| Crystal | Case | Functional | Remark | log10 of the rate constant in s⁻¹ for passage from the adsorbed state through the TS at 25 °C | log10 of the rate constant in s⁻¹ for passage from the adsorbed state through the TS at 250 °C | log10 of the rate constant in s⁻¹ for passage from the adsorbed state through the TS at 600 °C |
|---|---|---|---|---|---|---|
| amorphous SiO2 surface bearing 1.4 free OH groups per square nanometer | etch step (*O)3Si(OH) + HF(g) + H2O(g) → (*O)2SiF(OH) + *OH + H2O(g) (HF breaking the Si-O back bond, with H2O as the proton's relay), at the silicon atom originally bound to oxygen at 1.62, 1.63, 1.65 and 1.66 Å, with the 1.66 Å bond being cleaved, 1.45 nm² slab model | transition-state theory on rev-vdW-DF2//r²SCAN+rVV10 | r2SCAN+rVV10 missed its lab check on barriers; one patch of a glass that a learned potential made; one site of one small amorphous model; the surface is metastable, as it has a lower form | 2.0 | 6.2 | 8.4 |